| compound | space group | functional | result | lab value |
|---|---|---|---|---|
| Ca$_2$O$_2$Se$_2$Sn | C2/m, No. 12 | r2SCAN | energy above hull (E$_{hull}$) 58 meV/atom; E$_{coh}$ 4.67 eV atom⁻¹; ρ$_{calc}$ 4.70 g/cm3; energy of formation including the spin-orbit interaction -2.076 eV atom⁻¹ | - |
| vanadium oxydifluoride | Cc, No. 9 | r²SCAN+U | energy above hull (E$_{hull}$) 30 meV/atom; ρ$_{calc}$ 3.46 g/cm3 | VOF2 (phase not stated): density = 3.396 g/cm³ (293 K, pycnometry) |